Computed values

When In5PAs4 (I4/mmm) is calculated with optPBE-vdW (remark: doubtful: it includes the strain energy of another functional's geometry), the enthalpy of formation is -0.01 eV atom⁻¹.